Computed values

AM05 gives InGa2P3 (C2221) (remark: doubtful: it includes the strain energy of another functional's geometry) an enthalpy of formation of -0.32 eV/atom.